Calculated properties

rev-vdW-DF2 run on breakup of adsorbed SiOC(CF3)(CHC(CF3)(O)) into surface-bound hfac and one Si adatom on the iridium (100) surface, hfac: hexafluoroacetylacetonate finished: length of the breaking O-Si bond in the transition state = 1.98 Å, abs(ν_imag) at the TS, rigid slab = 28 cm^-1, net adsorbate charge at the transition state from Bader analysis = 0.02 e, ZPE correction to the forward barrier = -0.04 eV
rev-vdW-DF2 run on reaction SiOCH3* → CH3O* + Si* on Si-terminated ZrSi2(021) (axes c < a < b) finished: length of the breaking O-Si bond in the transition state = 2.22 Å, abs(ν_imag) at the TS, rigid slab = 280 cm^-1, net adsorbate charge at the transition state from Bader analysis = -0.48 e, ZPE correction to the forward barrier = -0.03 eV